Computed values

a-Si24.6Na11.5B3.6O60.3 was studied in r²SCAN+rVV10 (remark: a learned potential made the glass), where its average bond length equals 1.872 Å and its formation energy per atom equals -2.78 eV atom⁻¹.

a-Ge3Sb4S3 was studied in r²SCAN with HSE06's shift (remark: a learned potential made the glass), where its n(1550 nm) equals 4.600.

a-Si16.5Y13.8Mg8O61.7 was studied in a learned potential, where its ρ equals 3.643 g/cc, its number density n equals 76.40 atoms/nm³ and its mean coordination number (CN) of cations equals 5.169.

amorphous Zn66In20Si14 oxide was studied in r²SCAN+rVV10 (remark: a learned potential made the glass), where its ρ equals 5.314 g/cc, its Young's modulus of elasticity equals 91.4 GPa, its cation coordination number (mean) equals 4.41, its average bond length equals 1.982 Å and its formation energy per atom equals -1.86 eV atom⁻¹.

Within r²SCAN+rVV10, amorphous Si67Zr17Y16 oxynitride with 33% N (remark: a learned potential made the glass) is found to have a ρ of 3.584 g/cc, a Young's modulus of elasticity of 115 GPa, a cation coordination number (mean) of 4.67, an average bond length of 1.918 Å and a formation energy per atom of -2.53 eV atom⁻¹.

Within r2SCAN meta-GGA, zirconium-calcium metallic glass (72 at.% Zr and 28 at.% Ca) (remark: a learned potential made the glass) is found to have a ρ of 4.574 g/cc, a mean coordination number of 12.0, an average bond length of 3.375 Å and a formation energy per atom of 0.239 eV atom⁻¹.

Within r²SCAN with HSE06's shift, amorphous Si91Al9 oxynitride with 60% N (remark: a learned potential made the glass) is found to have a calculated optical band gap Eg from the Tauc plot of 5.08 eV and a n(633 nm) of 1.851.

Within r²SCAN with HSE06's shift, a-Ti29.1Bi5.1O65.8 (remark: a learned potential made the glass) is found to have a calculated optical band gap Eg from the Tauc plot of 3.80 eV and a n(633 nm) of 2.442.